{"formula": "MgHfPt2Sb2", "sg": "No. 160", "xc": "r2SCAN+rVV10", "density [g/cm³]": 11.03, "energy above competing phases [meV/atom]": 16, "cohesive energy [eV/atom]": 5.31, "states at Fermi level [per eV per atom]": 0.01}
{"formula": "HoCdMnScO6", "sg": "F-43m", "xc": "r2SCAN+U", "density [g/cm³]": 6.93, "energy above competing phases [meV/atom]": 287}
{"formula": "Co3Bi", "sg": "P-3", "xc": "r2SCAN+rVV10", "density [g/cm³]": 9.50, "energy above competing phases [meV/atom]": 67, "cohesive energy [eV/atom]": 4.31, "states at Fermi level [per eV per atom]": 0.56}
{"formula": "Mg2Sc2O5", "sg": "No. 63", "xc": "r²SCAN", "density [g/cm³]": 3.88, "energy above competing phases [meV/atom]": 71, "cohesive energy [eV/atom]": 6.25}
{"formula": "LaInGa2O6", "sg": "P-31m", "xc": "r²SCAN", "density [g/cm³]": 5.96, "energy above competing phases [meV/atom]": 280, "cohesive energy [eV/atom]": 5.11}
{"formula": "WO2", "sg": "No. 11", "xc": "r2SCAN+rVV10", "density [g/cm³]": 10.16, "cohesive energy [eV/atom]": 6.58, "states at Fermi level [per eV per atom]": 0.203, "measured": "WO2 (P21/c): density 10.8 g/cm³, cohesive energy 6.71 eV per atom (heats of formation)"}
{"formula": "LiFe2Ge", "sg": "No. 59", "xc": "r²SCAN", "density [g/cm³]": 6.36, "energy above competing phases [meV/atom]": 130, "cohesive energy [eV/atom]": 3.75, "states at Fermi level [per eV per atom]": 0.40}
{"formula": "TbTiTaN4", "sg": "No. 36", "xc": "r²SCAN", "density [g/cm³]": 9.20, "energy above competing phases [meV/atom]": 4, "states at Fermi level [per eV per atom]": 0.02}
{"formula": "Ca2Gd2O5", "sg": "C2/m", "xc": "r²SCAN", "density [g/cm³]": 6.07, "energy above competing phases [meV/atom]": 41, "cohesive energy [eV/atom]": 6.39}
{"formula": "Ta2NiH3", "sg": "No. 9", "xc": "r²SCAN", "density [g/cm³]": 13.34, "energy above competing phases [meV/atom]": 23, "cohesive energy [eV/atom]": 4.78, "states at Fermi level [per eV per atom]": 0.41}
{"formula": "Zr5O3", "sg": "No. 8", "xc": "r²SCAN", "density [g/cm³]": 6.85, "energy above competing phases [meV/atom]": 13, "cohesive energy [eV/atom]": 6.82, "states at Fermi level [per eV per atom]": 0.26}
{"formula": "Nb5N4", "sg": "No. 6", "xc": "r²SCAN", "density [g/cm³]": 7.91, "energy above competing phases [meV/atom]": 40, "cohesive energy [eV/atom]": 6.90, "states at Fermi level [per eV per atom]": 0.25}
{"formula": "BeSn2N2", "sg": "P-4m2", "xc": "r2SCAN+rVV10", "density [g/cm³]": 6.29, "energy above competing phases [meV/atom]": 600, "cohesive energy [eV/atom]": 3.91}
{"formula": "AlIrO3", "sg": "No. 7", "xc": "r²SCAN", "density [g/cm³]": 8.96, "energy above competing phases [meV/atom]": 127, "cohesive energy [eV/atom]": 5.80, "states at Fermi level [per eV per atom]": 0.28}
{"formula": "Ti5TaB9", "sg": "No. 63", "xc": "r²SCAN", "density [g/cm³]": 6.09, "energy above competing phases [meV/atom]": 1, "cohesive energy [eV/atom]": 6.84, "states at Fermi level [per eV per atom]": 0.24}
{"formula": "B6Sb", "sg": "No. 164", "xc": "r2SCAN+rVV10", "density [g/cm³]": 3.99, "cohesive energy [eV/atom]": 5.66}